Computed values

Experimentally, BeO (P63mc) has a band gap of 10.6 eV. BeO (F-43m) was studied in B3PW91, where its calculated smallest direct gap equals 9.786 eV.